First-principles data

K2NiF4-type ZrBa2S4 by HSE06 with spin-orbit coupling where it matters, averaged at 300 K, over all directions → ⟨mh*⟩ (HSE06) 0.97 mₑ
Ti2Zr3Pb5O15 [Cm] by HSE06 with spin-orbit coupling where it matters, averaged at 300 K → ⟨mh*⟩ (HSE06) 0.75 mₑ
Ga8O18B4 [Cm] by HSE06 with spin-orbit coupling where it matters, averaged at 300 K, over all directions → ⟨mh*⟩ (HSE06) 37.84 mₑ